Calculated properties

When PdCuSb2 (P-3m1, No. 164) is calculated with DFT-PBEsol, the out-of-plane (c-axis) ρλ product is 12.83 10⁻¹⁶ Ω m². We ran DFT (r2SCAN) on AuSn2In (P4/mmm, No. 123) and found that its out-of-plane (c-axis) ρλ product is 9.052 10⁻¹⁶ Ω m². When MgTi2Mo (P4/mmm, No. 123) is calculated with DFT (r2SCAN), the out-of-plane (c-axis) ρλ product is 18.13 10⁻¹⁶ Ω m². We ran DFT (r2SCAN) on CaYTiPt2 (I-4m2, No. 119) (on the lattice of CaScTiPt2) and found that its out-of-plane (c-axis) ρλ product is 16.89 10⁻¹⁶ Ω m². When RhIn (P63/mmc, No. 194) (on the lattice of PdIn) is calculated with DFT (r2SCAN), the out-of-plane (c-axis) ρλ product is 19.77 10⁻¹⁶ Ω m². We ran DFT (r2SCAN) on MoNb2CN2 (I4/mmm, No. 139) and found that its out-of-plane (c-axis) ρλ product is 11.16 10⁻¹⁶ Ω m². When SrAlGaGe2 (I-4m2, No. 119) is calculated with DFT (r2SCAN) (remark: doubtful: it relaxed to a cell whose proportions differ from the given one's by over 8%), the out-of-plane (c-axis) ρλ product is 37.26 10⁻¹⁶ Ω m². When Ta2Ge3 (I4/mmm, No. 139) is calculated with DFT (r2SCAN), the out-of-plane (c-axis) ρλ product is 10.36 10⁻¹⁶ Ω m². When SrZn2AgGa (I4mm, No. 107) is calculated with DFT (r2SCAN), the out-of-plane (c-axis) ρλ product is 15.76 10⁻¹⁶ Ω m². When YLiAu4 (R3m, No. 160) (on the lattice of YPdAu4) is calculated with DFT (r2SCAN), the out-of-plane (c-axis) ρλ product is 44.15 10⁻¹⁶ Ω m². We ran DFT (r2SCAN) on Zr2RuAl3 (R-3m, No. 166) and found that its out-of-plane (c-axis) ρλ product is 10.55 10⁻¹⁶ Ω m². We ran DFT-PBEsol on PtPdNi2Si2 (P3m1, No. 156) and found that its out-of-plane (c-axis) ρλ product is 10.62 10⁻¹⁶ Ω m². We ran DFT-PBEsol on CaAuAl (P4/nmm, No. 129) and found that its out-of-plane (c-axis) ρλ product is 37.66 10⁻¹⁶ Ω m². When AlAu (P-6m2) (1 + 1 superlattice) is calculated with DFT-PBEsol, the out-of-plane (c-axis) ρλ product is 8.288 10⁻¹⁶ Ω m². When ordered Zr1.5Hf0.5Cu (P4/mmm, No. 123) is calculated with DFT (r2SCAN), the out-of-plane (c-axis) ρλ product is 22.02 10⁻¹⁶ Ω m². We ran DFT (r2SCAN) on Pt3Ge2 (P-3m1) (on the lattice of Rh3Ge2) and found that its out-of-plane (c-axis) ρλ product is 8.514 10⁻¹⁶ Ω m². When Si3C (P-4m2, No. 115) (-0.8% biaxial strain in the (001) plane) is calculated with DFT-PBEsol (remark: doubtful), the out-of-plane (c-axis) ρλ product is 65.53 10⁻¹⁶ Ω m². We ran DFT-PBEsol on HfNbGe2 (R-3m) (remark: doubtful: two programs disagree under PBEsol) and found that its out-of-plane (c-axis) ρλ product is 17.11 10⁻¹⁶ Ω m². We ran DFT (r2SCAN) on MgZrCu (P4/nmm, No. 129) (on the lattice of MgZrAg) and found that its out-of-plane (c-axis) ρλ product is 19.90 10⁻¹⁶ Ω m². When BaAg2As2 (P4/mmm, No. 123) is calculated with DFT-PBEsol, the out-of-plane (c-axis) ρλ product is 8.460 10⁻¹⁶ Ω m². When LaNiGe (I41md, No. 109) is calculated with DFT (r2SCAN), the out-of-plane (c-axis) ρλ product is 36.02 10⁻¹⁶ Ω m². We ran DFT (r2SCAN) on Zr3C2N (I4/mmm) and found that its out-of-plane (c-axis) ρλ product is 14.68 10⁻¹⁶ Ω m². We ran DFT (r2SCAN) on BaSr3Pd (I4mm, No. 107) and found that its out-of-plane (c-axis) ρλ product is 40.36 10⁻¹⁶ Ω m². We ran DFT (r2SCAN) on MoGe (P4/nmm) and found that its out-of-plane (c-axis) ρλ product is 31.28 10⁻¹⁶ Ω m².